Simulation summary

With PBEsol's harmonic phonons, and in part a learned potential's expansion of a structure that it relaxed and DFT didn't, we obtain for Ca₂I₆Sr (No. 162) a zero-point renormalization of the band gap of -145 meV, a band gap shift ΔE_g at room temperature with respect to the static-lattice value of -324 meV and a dE_g/dT near 300 K of -0.826 meV/K.